Calculated properties

HSE06-D3//r2SCAN+rVV10 run on Co(CO)3(NO) adsorbed on bare α-Al2O3(0001), coverage 0.73 per nm², intact (remark: not checked against measurements; a bond of the surface opens) finished: E_ads (negative for stable adsorption) = -1.23 eV
r2SCAN+rVV10//rev-vdW-DF2 run on SiH3CH3 on the Ni/Si-terminated (111) surface of NiSi (remark: the same calculation in rev-vdW-DF2 missed its lab check) finished: adsorption energy (negative values indicate binding) = -0.42 eV, formation energy relative to CH4(g), SiH4(g) and H2(g) = -0.16 eV